Calculated properties

According to WC, CN3TiW3 (P3m1) has an electronic density of states near the Fermi level (within about 0.2 eV) of 0.520 states/eV per atom, a largest local spin magnetic moment μ_spin of 0.044 μB and a spin polarisation in the vicinity of the Fermi level of -9.08 %. According to r²SCAN, CuCdGaO3 (P3m1) (at 4 GPa) (remark: doubtful: the average over energy may be far from the value at the Fermi level itself, and can even change the other way) has an electronic density of states near the Fermi level (within about 0.2 eV) of 0.639 states/eV per atom. According to vdW-DF-cx, CoNi3 (Cmmm) (under biaxial strain of +2% in the (001) plane) has an electronic density of states near the Fermi level (within about 0.2 eV) of 1.414 states/eV per atom, an average Fermi velocity of 2.403 10⁵ m/s, a spin polarisation in the vicinity of the Fermi level of -77.51 % and a largest local spin magnetic moment μ_spin of 1.675 μB. In the lab, unstrained CoNi3 (Fm-3m) shows an ordered moment of 1.9 μB (for Co, neutron diffraction). According to r²SCAN, MoSnTe4 (P3m1) has an electronic density of states near the Fermi level (within about 0.2 eV) of 0.565 states/eV per atom.